First-principles data

Crystal; Space group; Method; Formation energy per atom [eV atom⁻¹]
InCa3O; Pm-3m; HSE06; -1.43
Sr2CaMg3; P4/mmm; SevenNet-0 (machine-learned potential); -0.05
Zr2In; P63/mmc; vdW-DF-C09; -0.29
SrRbH2F; P4/mmm; r²SCAN-L; -1.46